| Crystal | Space group | Method | Result |
|---|---|---|---|
| V12Al3Ge | Pmmm, No. 47 | r2SCAN meta-GGA | states at the Fermi level per eV per atom of its element (V 3d) 1.21; states at the Fermi level per eV per atom of its element (Al 3p) 0.29; states at the Fermi level per eV per atom of its element (Ge 4s) 0.016; states at the Fermi level per eV per atom of its element (Ge 4p) 0.15 |
| Y3Au4Ga7 | C2/m, No. 12 | r2SCAN meta-GGA | states at the Fermi level per eV per atom of its element (Y 4d) 0.48; states at the Fermi level per eV per atom of its element (Au 5d) 0.072; states at the Fermi level per eV per atom of its element (Ga 4s) 0.047; states at the Fermi level per eV per atom of its element (Ga 4p) 0.21 |